First-principles data

Compound  Case  Functional  Remark  Quadrupole coupling C_Q of ¹¹⁵In [MHz]
InGaZnO₄ (amorphous)  In atom (bonded to 5 O; 3.43 Å from the defect) at interstitial H (charge +1; as a hydroxyl; nearest metals Zn at 2.5 Å, Ga at 2.5 Å, In at 2.6 Å, In at 3.4 Å and In at 3.4 Å)  HSE06 on r2SCAN geometries  such values missed their lab check, which had only other elements; a learned potential made the glass  132